Calculated properties

Calculations on B atom adsorbed on Ru(0001) at a B precoverage of 23.6 nm⁻² (1.02 nm² cell) with rev-vdW-DF2 (remark: the surface itself rearranges; the layer has a lower arrangement that the search missed; the search may have missed a lower arrangement of the layer) yield a shortest bond from adsorbate B to surface B of 1.65 Å and a shortest bond from adsorbate B to surface Ru of 2.18 Å.